Simulation summary

InGaZnO4 (amorphous), Zn atom (bonded to 4 O; to 5 O without the defect; 2.44 Å from the defect) at an O vacancy holding one H (charge +1; as H on metal; the missing O was bonded to 1 In, 1 Ga and 2 Zn; nearest metals Ga at 1.9 Å, Zn at 2.3 Å, Zn at 2.4 Å, In at 2.5 Å and Zn at 3.2 Å) by HSE06 on r²SCAN geometries (remark: such values missed their lab check; a learned potential made the glass) => ⁶⁷Zn C_Q -32.2 MHz